Simulation summary

We ran r2SCAN meta-GGA on a neutral Ti vacancy in TiTaRuCo5 in Pmm2 (32-atom cell) and found that its mean outward NN displacement Δr around the defect is -0.088 Å and its maximum change in position of a host atom is 0.107 Å.
We ran r2SCAN meta-GGA on neutral v_Rh in IrRh3Cu3 in No. 176 (28-atom supercell) and found that its mean outward NN displacement Δr around the defect is -0.040 Å and its maximum change in position of a host atom is 0.094 Å.
When a neutral Mg vacancy (next to 1 La, 6 Mg and 3 Rh) in Mg9LaRh3 in P-1 (26-atom cell) is calculated with r2SCAN meta-GGA, the mean outward NN displacement Δr around the defect is -0.084 Å and the maximum change in position of a host atom is 1.567 Å.
We ran r2SCAN meta-GGA on a neutral Ge vacancy (site 1 of 4) in Ge7Si in P-4m2 (32-atom cell) and found that its mean outward NN displacement Δr around the defect is -0.219 Å and its maximum change in position of a host atom is 0.315 Å.